We ran r²SCAN on orthorhombic Sr3Ti3O8 in Pmma, no. 51 (remark: the magnetic order is undecided) and found that its maximum on-site magnetic moment is 0.58 μ_B, its volume magnetization μ_0M is 0.03 T, its magnitude of the spin polarisation P at the Fermi energy is 62 % and its energy by which FM order is favored over the best competing order is -55 meV per magnetic atom.

We ran r²SCAN on Mn13Co10B6 in Fm-3m (remark: the magnetic order is undecided) and found that its maximum on-site magnetic moment is 3.33 μ_B, its volume magnetization μ_0M is 0.34 T, its magnitude of the spin polarisation P at the Fermi energy is 0.00 % and its energy by which FM order is favored over the best competing order is -58 meV per magnetic atom.

We ran r2SCAN+U on trigonal Ni3PdPt2O9 in P3c1, no. 158 and found that its maximum on-site magnetic moment is 1.65 μ_B, its volume magnetization μ_0M is 0.00 T and its energy by which FM order is favored over the best competing order is -23 meV per magnetic atom.

We ran r²SCAN on cubic V7CrFe8Sb8 in F-43m, no. 216 and found that its maximum on-site magnetic moment is 3.22 μ_B, its volume magnetization μ_0M is 0.03 T and its magnitude of the spin polarisation P at the Fermi energy is 93 %.